Computed values

According to r2SCAN meta-GGA, calcium tetrafluoroborate (space group P4/nnc) has a net moment of 0.00 μB per atom.
According to r2SCAN+rVV10, Gd2 Hf1 Mg1 O8 Rb4 (space group Cmcm) has a bulk modulus of 92 GPa.